Computed values

Crystal & Space group & Case & Functional & Remark & Result \\
\hline
zinc blende GaAs & - & defect pair of H at an interstitial site and a N-for-As substitution, net spin 0 μB at charge +1 and 1 μB at charge 0 & DD-r²SCAN & - & (+/0) thermodynamic transition level above the valence band edge 0.93 eV; (+/0) thermodynamic transition level below the conduction band edge 0.42 eV \\
cubic InAl$_3$P$_4$ & P-43m, No. 215 & Co at an interstitial site, an ordered alloy & HSE & a lower state may be missing; less sure for a partly filled d or f shell; the host's gap may be too narrow; this method missed its lab check & (2+/+) thermodynamic transition level above the valence band edge 0.53 eV; (2+/+) thermodynamic transition level below the conduction band edge 1.87 eV; (+/0) thermodynamic transition level above the valence band edge 1.94 eV; (+/0) thermodynamic transition level below the conduction band edge 0.46 eV \\
sapphire (Al$_2$O$_3$) & - & defect pair of an O vacancy and a C-for-Al substitution, net spin 1 μB at charge 0 and 2 μB at charge -1 & HISS & it has rearranged away from the named sites; one charge is never the lowest (negative U); the same atoms are lower as another defect; this method missed its lab check & (0/-) thermodynamic transition level above the valence band edge 4.99 eV; (0/-) thermodynamic transition level below the conduction band edge 4.45 eV \\
Ru_i in amorphous WO$_3$ & - & mean over cells' lowest sites & HSE06 on r²SCAN geometries & not checked against measurements; a learned potential made the glass & (4+/3+) thermodynamic transition level above the valence band edge 1.78 eV \\
interstitial O in amorphous In-Zn oxide (In:Zn = 2:1) & - & mean over sites & r²SCAN & a learned potential made the glass; not checked against measurements, and a related check on crystals missed & (0/2-) thermodynamic transition level above the valence band edge 0.38 eV \\
Au_i in amorphous InGaZnO$_4$ & - & mean over cells' lowest sites & PBEsol on r²SCAN geometries & not checked against measurements; a learned potential made the glass & (3+/+) thermodynamic transition level above the valence band edge 0.15 eV \\
cubic MgZn$_3$Se$_4$ & P-43m, No. 215 & Ta-for-Mg substitution, an ordered alloy & r²SCAN with HSE06 band edges & spin-orbit coupling matters here, and is left out; less sure for a partly filled d or f shell; the host's gap may be too narrow & (2+/+) thermodynamic transition level above the valence band edge 1.10 eV; (2+/+) thermodynamic transition level below the conduction band edge 1.54 eV \\
luzonite Ga3AlAs4 & P-43m & interstitial B, an ordered alloy & DD-RSH-CAM & a lower state may be missing; a charge may not be stable; the guest may have taken a host atom's site; this method missed its lab check & (3+/+) thermodynamic transition level above the valence band edge 0.02 eV; (3+/+) thermodynamic transition level below the conduction band edge 1.87 eV \\
Rh_i in amorphous Ga$_2$O$_3$ & - & mean over cells' lowest sites & PBEsol on r²SCAN geometries & not checked against measurements; a learned potential made the glass & (3+/2+) thermodynamic transition level above the valence band edge 0.88 eV; (2+/+) thermodynamic transition level above the valence band edge 1.07 eV \\
1T-HfS$_2$ & P-3m1, No. 164 & Te-for-S substitution & r²SCAN+rVV10 with HSE06 band edges + a polaron self-interaction correction & may be too deep & (+/0) thermodynamic transition level above the valence band edge 0.14 eV; (+/0) thermodynamic transition level below the conduction band edge 1.71 eV \\
monoclinic HfO2 & P21/c & S on O's site next to Y on Hf's site, in its lowest form at each charge & DD-r²SCAN & not checked against measurements & (3+/+) thermodynamic transition level above the valence band edge 2.08 eV; pressure coefficient of the (+3/+1) transition level relative to the valence band maximum 0 meV/GPa; pressure coefficient of the depth of the (+3/+1) charge transition level below the conduction band edge 8 meV/GPa \\
an adatom of Ni on free-standing monolayer GeS (puckered) & - & - & HSE & the defect holds the carrier little better than the perfect sheet does; an unsure charge correction; such values missed their lab check & (-/2-) thermodynamic transition level above the valence band edge 2.57 eV; (-/2-) thermodynamic transition level below the conduction band edge -0.11 eV; CTL (-1/-2) w.r.t. vacuum -3.02 eV \\
4H-SiC & - & defect pair of a C interstitial and a Mg-for-Si substitution, on the quasi-cubic site of Si, net spin 1 μB at charge +1 and 0 μB at charge 0, in a metastable form at charge 0 & r²SCAN & it has rearranged away from the named sites; this method missed its lab check & (+/0) thermodynamic transition level above the valence band edge 0.78 eV; (+/0) thermodynamic transition level below the conduction band edge 1.82 eV \\
cubic Y$_2$O$_3$ & - & Ni-for-Y substitution, on the Y site with 6 O neighbours at a mean 2.28 Å, net spin 1 μB at charge -2 and 0 μB at charge -3, in a metastable form at charge -3 & HSE & it has rearranged away from the named sites; one charge would lose its carrier to a band; the host itself traps this carrier about as well & (2-/3-) thermodynamic transition level above the valence band edge 5.68 eV; (2-/3-) thermodynamic transition level below the conduction band edge -0.02 eV \\
zinc blende CdTe & F-43m, No. 216 & Ag at an interstitial site & DD-RSH-CAM + a hydrogenic model with r²SCAN's band mass & a lower state may be missing; spin-orbit coupling matters here, and is left out; less sure for a partly filled d or f shell; this method missed its lab check & (+/0) thermodynamic transition level above the valence band edge 1.95 eV; (+/0) thermodynamic transition level below the conduction band edge 0.01 eV \\
wurtzite GaN & - & defect pair of Be at an interstitial site and a B-for-Ga substitution, in its lowest form at each charge & HSE & not checked against measurements & (2+/0) thermodynamic transition level above the valence band edge 2.88 eV; pressure coefficient of the (+2/0) transition level relative to the valence band maximum 16 meV/GPa; pressure coefficient of the depth of the (+2/0) charge transition level below the conduction band edge 22 meV/GPa \\
alpha-quartz GeO2 & P3121 & Pt on Ge's site & HSE & spin-orbit coupling matters here, and is left out; less sure for a partly filled d or f shell; the host's gap may be too narrow & (2+/+) thermodynamic transition level above the valence band edge 1.41 eV; (2+/+) thermodynamic transition level below the conduction band edge 4.17 eV; (+/0) thermodynamic transition level above the valence band edge 1.85 eV; (+/0) thermodynamic transition level below the conduction band edge 3.73 eV; (0/-) thermodynamic transition level above the valence band edge 3.44 eV; (0/-) thermodynamic transition level below the conduction band edge 2.14 eV \\
HfZrO$_4$ & Pc, No. 7 & defect pair of an O vacancy and a Ga-for-Hf substitution, on the O site with 2 Hf + 1 Zr neighbours at a mean 2.11 Å, net spin 0 μB at charge +1 and 1 μB at charge 0, in a metastable form at charge +1 & DD-r²SCAN & one charge is never the lowest (negative U) & (+/0) thermodynamic transition level above the valence band edge 4.47 eV; (+/0) thermodynamic transition level below the conduction band edge 1.86 eV \\
Si-I & - & defect pair of F at an interstitial site and a substitutional C atom, net spin 0 μB at charge +1 and 1 μB at charge 0 & HSE & one charge is never the lowest (negative U) & (+/0) thermodynamic transition level above the valence band edge 1.01 eV; (+/0) thermodynamic transition level below the conduction band edge 0.13 eV \\
As on Se's site in free-standing monolayer GaSe & - & - & dielectric-dependent range-separated hybrid r²SCAN & such values missed their lab check & (+/0) thermodynamic transition level above the valence band edge 0.43 eV; (+/0) thermodynamic transition level below the conduction band edge 3.30 eV; CTL (+1/0) w.r.t. vacuum -6.36 eV; (0/-) thermodynamic transition level above the valence band edge 1.59 eV; (0/-) thermodynamic transition level below the conduction band edge 2.14 eV; CTL (0/-1) w.r.t. vacuum -5.20 eV \\
triclinic Ge$_4$SeS$_3$ & P-1, No. 2 & Bi-for-S substitution, an ordered alloy, on the 2i site with 3 Ge neighbours at a mean 2.43 Å & r²SCAN+rVV10 with HSE06 band edges & spin-orbit coupling matters here, and is left out; this method missed its lab check & (0/-) thermodynamic transition level above the valence band edge 0.53 eV; (0/-) thermodynamic transition level below the conduction band edge 1.09 eV \\
monoclinic Al$_7$BN$_8$ & Cm, No. 8 & Mn-for-Al substitution, an ordered alloy, on the 4b site with 4 N neighbours at a mean 1.90 Å & DD-RSH-CAM & less sure for a partly filled d or f shell; a charge may not be stable; this method missed its lab check & (3+/2+) thermodynamic transition level above the valence band edge 0.24 eV; (3+/2+) thermodynamic transition level below the conduction band edge 5.65 eV \\
extra Ag atom in amorphous SiO$_2$ with one OH group per six Si & - & mean over cells' lowest sites & DD-PBE0 on r²SCAN geometries & not checked against measurements; the glass is a bond-switching model & (+/-) thermodynamic transition level above the valence band edge 7.31 eV \\
clausthalite (PbSe) & - & Cl-for-Se substitution & DD-RSH-CAM + a hydrogenic model with r²SCAN's band mass & spin-orbit coupling matters here, and is left out; this method missed its lab check & (+/0) thermodynamic transition level above the valence band edge 0.54 eV; (+/0) thermodynamic transition level below the conduction band edge 0.00 eV \\
Ru_i in amorphous HfO$_2$ & - & mean over cells' lowest sites & r²SCAN & not checked against measurements; a learned potential made the glass & (2+/0) thermodynamic transition level above the valence band edge 2.46 eV \\
rhombohedral LaAlO$_3$ & - & C at an interstitial site & r²SCAN with HSE06 band edges & r2SCAN misplaces the host's 4f levels; a lower state may be missing; an unsure finite-size correction; a charge may not be stable; the host's gap may be too narrow & (4+/3+) thermodynamic transition level above the valence band edge 2.42 eV; (4+/3+) thermodynamic transition level below the conduction band edge 2.90 eV \\
zinc blende ZnTe & - & defect pair of a Zn vacancy and a Te vacancy, in its lowest form at each charge & DD-r²SCAN & not checked against measurements & (0/2-) thermodynamic transition level above the valence band edge 1.67 eV; pressure coefficient of the (0/-2) transition level relative to the valence band maximum -110 meV/GPa; pressure coefficient of the depth of the (0/-2) charge transition level below the conduction band edge 216 meV/GPa \\
β-Ga$_2$O$_3$ & C2/m, No. 12 & Si-for-O substitution, on the 4i site with 3 Ga neighbours at a mean 1.87 Å & HSE & an unsure finite-size correction; the host's gap may be too narrow & (6+/4+) thermodynamic transition level above the valence band edge 2.27 eV; (6+/4+) thermodynamic transition level below the conduction band edge 1.94 eV \\
substrate-free 1L-InSe with one adsorbed Si atom & - & - & r²SCAN+rVV10 + SOC & the same atoms are lower as another defect; such values missed their lab check & (+/0) thermodynamic transition level above the valence band edge 1.11 eV; (+/0) thermodynamic transition level below the conduction band edge 0.93 eV; CTL (+1/0) w.r.t. vacuum -5.13 eV; (0/-) thermodynamic transition level above the valence band edge 1.75 eV; (0/-) thermodynamic transition level below the conduction band edge 0.29 eV; CTL (0/-1) w.r.t. vacuum -4.49 eV \\
wurtzite AlN & P63mc & Na on Al's site, net spin 1 μB at charge -1 and 0 μB at charge -2 & HSE & - & (-/2-) thermodynamic transition level above the valence band edge 1.83 eV; (-/2-) thermodynamic transition level below the conduction band edge 3.76 eV \\
extra nickel atom in amorphous SiOₓ where x = 1.5 & - & mean over cells' lowest sites & PBEsol on r²SCAN geometries & not checked against measurements; the glass is a bond-switching model; this method may prefer other sites; inside a band & (2+/+) thermodynamic transition level above the valence band edge -0.76 eV; (+/0) thermodynamic transition level above the valence band edge -0.06 eV \\
cubic MgZn$_7$Se$_8$ & F-43m, No. 216 & Ir-for-Mg substitution, an ordered alloy & DD-RSH-CAM & spin-orbit coupling matters here, and is left out; less sure for a partly filled d or f shell & (2+/+) thermodynamic transition level above the valence band edge 0.37 eV; (2+/+) thermodynamic transition level below the conduction band edge 2.83 eV; (+/0) thermodynamic transition level above the valence band edge 0.90 eV; (+/0) thermodynamic transition level below the conduction band edge 2.30 eV; (0/-) thermodynamic transition level above the valence band edge 2.76 eV; (0/-) thermodynamic transition level below the conduction band edge 0.44 eV \\